At the DFT-r2SCAN level, an O atom (bonded to 1 In and 2 Zn; 3.31 Å from the defect) at an O vacancy (charge 0; the missing O was bonded to 1 In, 2 Ga and 1 Zn; nearest metals Ga at 1.7 Å, Zn at 1.8 Å, In at 2.4 Å, Ga at 2.5 Å and Ga at 3.4 Å) in low-density amorphous InGaZnO4 (5.53 g/cm³) (remark: such values missed their lab check; a learned potential made the glass) shows a ¹⁷O quadrupole coupling C_Q (eQV_zz/h) of 4.93 MHz and an electric-field-gradient (EFG) asymmetry η of 0.29.